* fluorinated anatase TiO2(101), with 5.2 terminal F and 5.2 bridging F per nm², after adsorbing 6.9 HF per nm², 1.16 nm² surface cell: RPBE//r²SCAN+rVV10 (remark: a rebuilt layer, which a real surface needn't reach) ΔE_vac vs. the unmodified surface (referenced to the potential deep in the slab) -0.29 eV
* initially bare α-MoO3(010), after replacing 1.5 O per nm² by S, 1.29 nm² cell: RPBE//r²SCAN+rVV10 (remark: the slab may be too thin) ΔE_vac vs. the unmodified surface (referenced to the potential deep in the slab) -0.32 eV